Simulation summary

formula; symmetry; theory; remark; result
BeHg4Se5; I-4; GGA-PBEsol; -; "elastic constant C44 26.90 GPa; Poisson's ratio (Hill average) 0.349; longitudinal speed of sound in a polycrystal 3.220 km/s; transverse speed of sound in a polycrystal 1.550 km/s; elastic Debye temperature 175.5 K"
Sr2Cu; I4/mcm; PET-MAD-S 1.6 (machine-learned potential); -; "elastic constant C44 6.16 GPa; Poisson's ratio (Hill average) 0.316; longitudinal speed of sound in a polycrystal 3.105 km/s; transverse speed of sound in a polycrystal 1.612 km/s; elastic Debye temperature 162.8 K"
AgBGeO4; I-4; MACE-MPA-0 (machine-learned potential); -; "elastic constant C44 30.67 GPa; Poisson's ratio (Hill average) 0.353; longitudinal speed of sound in a polycrystal 5.674 km/s; transverse speed of sound in a polycrystal 2.702 km/s; elastic Debye temperature 390.3 K"
Ta2CuAl3; R-3m; GGA-PBEsol; -; "elastic constant C44 127.5 GPa; Poisson's ratio (Hill average) 0.202; longitudinal speed of sound in a polycrystal 6.010 km/s; transverse speed of sound in a polycrystal 3.674 km/s; elastic Debye temperature 492.9 K"
ordered In0.75Ga0.25Se0.75S0.25; R3m; rVV10; -; "elastic constant C44 9.41 GPa; Poisson's ratio (Hill average) 0.286"
Sr2CaInN3; P4/mmm; SevenNet-l3i5 (machine-learned potential); -; "elastic constant C44 32.77 GPa; Poisson's ratio (Hill average) 0.304; longitudinal speed of sound in a polycrystal 4.464 km/s; transverse speed of sound in a polycrystal 2.369 km/s; elastic Debye temperature 292.1 K"
In3PSb2; P3m1; PET-OMat-S (machine-learned potential); -; "elastic constant C44 16.91 GPa; Poisson's ratio (Hill average) 0.289; Vickers hardness (empirical estimate) 3.064 GPa; longitudinal speed of sound in a polycrystal 3.632 km/s; transverse speed of sound in a polycrystal 1.980 km/s; elastic Debye temperature 204.8 K"
Ti3Mo3PtAl; R3; EAM (force field); -; "elastic constant C44 83.10 GPa; Poisson's ratio (Hill average) 0.329; longitudinal speed of sound in a polycrystal 5.535 km/s; transverse speed of sound in a polycrystal 2.793 km/s; elastic Debye temperature 363.8 K"
NaN3; I4/mcm; PET-MAD-S 1.6 (machine-learned potential); -; "elastic constant C44 8.84 GPa; Poisson's ratio (Hill average) 0.279; longitudinal speed of sound in a polycrystal 4.989 km/s; transverse speed of sound in a polycrystal 2.763 km/s; elastic Debye temperature 394.9 K"
Sc2MgSe4; R3m; SevenNet-l3i5 (machine-learned potential); -; "elastic constant C44 18.50 GPa; Poisson's ratio (Hill average) 0.367; longitudinal speed of sound in a polycrystal 4.318 km/s; transverse speed of sound in a polycrystal 1.981 km/s; elastic Debye temperature 222.4 K"
AgCd2AlSe4; I-42m; PET-OMAD-S (machine-learned potential); -; "elastic constant C44 23.42 GPa; Poisson's ratio (Hill average) 0.358; longitudinal speed of sound in a polycrystal 3.773 km/s; transverse speed of sound in a polycrystal 1.772 km/s; elastic Debye temperature 200.3 K"
CdPb3Se3Te; R3m; SevenNet-l3i5 (machine-learned potential); -; "elastic constant C44 8.61 GPa; Poisson's ratio (Hill average) 0.365; longitudinal speed of sound in a polycrystal 2.057 km/s; transverse speed of sound in a polycrystal 0.947 km/s; elastic Debye temperature 96.97 K"
VRh2Ni; P4/mmm; SevenNet-l3i5 (machine-learned potential); -; "elastic constant C44 122.0 GPa; Poisson's ratio (Hill average) 0.318; longitudinal speed of sound in a polycrystal 5.909 km/s; transverse speed of sound in a polycrystal 3.055 km/s; elastic Debye temperature 431.9 K"
ordered LiIn0.75Ga0.25; P4/mmm; PET-OMat-S (machine-learned potential); doubtful: it relaxed to a cell whose proportions differ from the given one's by over 8%; "elastic constant C44 33.35 GPa; Poisson's ratio (Hill average) 0.253"
Na4Zn; I4/mmm; GGA-PBEsol; -; "elastic constant C44 7.33 GPa; Poisson's ratio (Hill average) 0.342; longitudinal speed of sound in a polycrystal 2.954 km/s; transverse speed of sound in a polycrystal 1.447 km/s; elastic Debye temperature 155.4 K"
ZrZn2Sb; I-4m2; MACE-MPA-0 (machine-learned potential); -; "elastic constant C44 60.77 GPa; Poisson's ratio (Hill average) 0.243; longitudinal speed of sound in a polycrystal 4.856 km/s; transverse speed of sound in a polycrystal 2.831 km/s; elastic Debye temperature 353.5 K"
Ba4AuGa; P4/mmm; MACE-MPA-0 (machine-learned potential); -; "elastic constant C44 9.31 GPa; Poisson's ratio (Hill average) 0.244; longitudinal speed of sound in a polycrystal 2.374 km/s; transverse speed of sound in a polycrystal 1.382 km/s; elastic Debye temperature 130.0 K"
ordered Ga0.8Al0.2Sb0.2As0.8; R3m; MACE-MPA-0 (machine-learned potential); -; "elastic constant C44 25.83 GPa; Poisson's ratio (Hill average) 0.290; Vickers hardness (empirical estimate) 4.424 GPa; longitudinal speed of sound in a polycrystal 4.506 km/s; transverse speed of sound in a polycrystal 2.449 km/s; elastic Debye temperature 279.2 K"
K2CsNbO4; I-4; MACE-MPA-0 (machine-learned potential); -; "elastic constant C44 7.01 GPa; Poisson's ratio (Hill average) 0.373; longitudinal speed of sound in a polycrystal 3.548 km/s; transverse speed of sound in a polycrystal 1.597 km/s; elastic Debye temperature 185.2 K"
Ta2AuZn; P4/mmm; PET-OMat-S (machine-learned potential); -; "elastic constant C44 107.4 GPa; Poisson's ratio (Hill average) 0.322; longitudinal speed of sound in a polycrystal 4.096 km/s; transverse speed of sound in a polycrystal 2.101 km/s; elastic Debye temperature 273.4 K"
Hf2CAl; R3m; MACE-MPA-0 (machine-learned potential); -; "elastic constant C44 89.88 GPa; Poisson's ratio (Hill average) 0.255; longitudinal speed of sound in a polycrystal 5.242 km/s; transverse speed of sound in a polycrystal 3.006 km/s; elastic Debye temperature 389.8 K"
PbTe3; P4/mmm; PET-OMAD-S (machine-learned potential); -; "elastic constant C44 2.31 GPa; Poisson's ratio (Hill average) 0.382"
Ca3Ir2Au; P4/mmm; MACE-MPA-0 (machine-learned potential); -; "elastic constant C44 38.60 GPa; Poisson's ratio (Hill average) 0.324; longitudinal speed of sound in a polycrystal 3.354 km/s; transverse speed of sound in a polycrystal 1.712 km/s; elastic Debye temperature 205.9 K"
Ti3Fe2Ga3; P-62m; MACE-MPA-0 (machine-learned potential); -; "elastic constant C44 72.04 GPa; Poisson's ratio (Hill average) 0.270; longitudinal speed of sound in a polycrystal 5.402 km/s; transverse speed of sound in a polycrystal 3.033 km/s; elastic Debye temperature 415.2 K"